Task: estimate the r2SCAN result for monoclinic GaTi2Zr (P2/m, #10).
Answer: formation enthalpy -0.31 eV atom⁻¹

Task: estimate the r2SCAN result for cubic Ca4SrBa (F-43m, #216).
Answer: formation enthalpy -0.01 eV atom⁻¹

Task: estimate the r2SCAN+U result for monoclinic Pu2LiRb3O6 (C2/m, #12).
Answer: formation enthalpy -2.56 eV atom⁻¹

Task: estimate the r2SCAN+U+rVV10 result for orthorhombic Cu4KCl7 (Pmn21, #31).
Answer: formation enthalpy -0.97 eV atom⁻¹

Task: estimate the r2SCAN result for triclinic Bi2O7Se (P1, #1).
Answer: formation enthalpy -0.79 eV atom⁻¹

Task: estimate the r2SCAN+U+rVV10 result for rhombohedral Co2CeCsCl8 (R-3, #148).
Answer: formation enthalpy -1.75 eV atom⁻¹

Task: estimate the r2SCAN+U result for Li6MnFe(CO3)2(PO4)2 (Pm).
Answer: formation enthalpy -2.25 eV atom⁻¹

Task: estimate the r2SCAN result for rhombohedral Ga4RuNi2Ca (R-3m, #166).
Answer: formation enthalpy -0.41 eV atom⁻¹

Q: What does r2SCAN+U give for monoclinic CoLi4GeO6 (C2, #5)?
A: The formation enthalpy is -1.95 eV atom⁻¹.

Q: What does r2SCAN give for Mn5PdS8 (F-43m)?
A: The formation enthalpy is -0.84 eV atom⁻¹.

Q: What does r2SCAN+U+rVV10 give for monoclinic VSn2F8 (C2/m, #12)?
A: The formation enthalpy is -2.69 eV atom⁻¹.

Task: estimate the r2SCAN+U result for Ba2LuCu3O6 (P4/mmm).
Answer: formation enthalpy -2.17 eV atom⁻¹

Task: estimate the r2SCAN result for rhombohedral InCu6 (R-3, #148).
Answer: formation enthalpy 0.09 eV atom⁻¹

Task: estimate the r2SCAN+rVV10 result for trigonal PaGaInCl6 (P-31c, #163).
Answer: formation enthalpy -1.64 eV atom⁻¹

Task: estimate the r2SCAN+rVV10 result for CaHf3TiSe8 (R-3m).
Answer: formation enthalpy -1.62 eV atom⁻¹

Task: estimate the r2SCAN result for MgZrIrCu (F-43m).
Answer: formation enthalpy -0.50 eV atom⁻¹

Q: What does r2SCAN give for LaScMg6 (P4/mmm)?
A: The formation enthalpy is -0.02 eV atom⁻¹.

Task: estimate the r2SCAN result for tetragonal RhNi3La2As4 (P-4m2, #115).
Answer: formation enthalpy -0.95 eV atom⁻¹

Task: estimate the r2SCAN result for Cs2GaF5 (P4/mmm).
Answer: formation enthalpy -3.05 eV atom⁻¹

Task: estimate the r2SCAN+rVV10 result for C6H4Ag2AsNO6 (P21).
Answer: formation enthalpy -0.33 eV atom⁻¹

Q: What does r2SCAN give for cubic Eu3Sb5O12 (I-43m, #217)?
A: The formation enthalpy is -2.14 eV atom⁻¹.

Task: estimate the r2SCAN+rVV10 result for monoclinic UCr2Tl2Se6 (C2/m, #12).
Answer: formation enthalpy -0.92 eV atom⁻¹

Task: estimate the r2SCAN result for monoclinic RuMgLi2O4 (P2/m, #10).
Answer: formation enthalpy -2.02 eV atom⁻¹

Q: What does r2SCAN+rVV10 give for C13H16ClNOS (P-1)?
A: The formation enthalpy is -0.15 eV atom⁻¹.

Task: estimate the r2SCAN result for monoclinic Cu7Zr2 (C2/m, #12).
Answer: formation enthalpy -0.17 eV atom⁻¹

Q: What does r2SCAN+rVV10 give for monoclinic NpInI6 (C2, #5)?
A: The formation enthalpy is -0.98 eV atom⁻¹.

Task: estimate the r2SCAN result for NaAmW2O8 (I-4).
Answer: formation enthalpy -2.61 eV atom⁻¹

Task: estimate the r2SCAN result for monoclinic CaTlLiO3 (P21/m, #11).
Answer: formation enthalpy -1.85 eV atom⁻¹

Q: What does r2SCAN give for monoclinic FeLa4Ca (P21/m, #11)?
A: The formation enthalpy is 0.16 eV atom⁻¹.

Task: estimate the r2SCAN result for trigonal RhSrAsO6 (P312, #149).
Answer: formation enthalpy -1.62 eV atom⁻¹

Q: What does r2SCAN give for SrFe2Al9 (P6/mmm)?
A: The formation enthalpy is -0.25 eV atom⁻¹.

Q: What does r2SCAN give for BiRuSbO6 (P-31c)?
A: The formation enthalpy is -1.34 eV atom⁻¹.